Computed values

[LDA] Ti4C2SnPb (space group P2/m): formation energy = -0.7 eV/atom
[SevenNet-0 (machine-learned potential)] Mn-Rh-Pd compound MnRh2Pd6 (space group C2/m) (remark: not the ground state): formation energy = 0.0 eV/atom
[HSE] AuCu4Mg3Zn (space group Fmm2) (remark: doubtful: it includes the strain energy of another functional's geometry): formation energy = -0.1 eV/atom
[rev-vdW-DF2] HfZrPtS6 (space group P3m1): formation energy = -1.3 eV/atom
[GGA-PBEsol] calcium nickel palladium oxide Ca2NiPdO6 (space group R3): formation energy = -1.6 eV/atom
[GGA-PBEsol] molybdenum manganese boride MoMn2B4 (space group Immm): formation energy = -0.5 eV/atom
[r2SCAN-L] lead tin magnesium selenide Pb2SnMg2Se5 (space group I4mm) (remark: doubtful: it includes the strain energy of another functional's geometry): formation energy = -0.8 eV/atom
[r²SCAN] lead cadmium selenide Pb3Cd2Se5 (space group R-3m): formation energy = -0.7 eV/atom
[BEEF-vdW] Co3NiGe4 (space group C2/m) (remark: doubtful: it includes the strain energy of another functional's geometry): formation energy = -0.2 eV/atom
[optB88-vdW] Ta-W-Co compound Ta2W2Co (space group I4/mmm) (remark: not the ground state; doubtful: it includes the strain energy of another functional's geometry): formation energy = -0.1 eV/atom
[r²SCAN] Mo2FeTe4 (space group P-1): formation energy = -0.2 eV/atom
[LAK] francium rubidium niobium telluride FrRb2NbTe4 (space group I-42m) (remark: doubtful: it includes the strain energy of another functional's geometry): formation energy = -0.9 eV/atom